{"formula": "LaCdInGaAl4", "sg": "P4mm", "xc": "DFT-r2SCAN", "remark": "doubtful: the cell and its end members may not have kept one structure", "LaCdGa2Al4–LaCdIn2Al4 mixing energy (P4/mmm endmembers as reference) [meV per atom]": 4.571}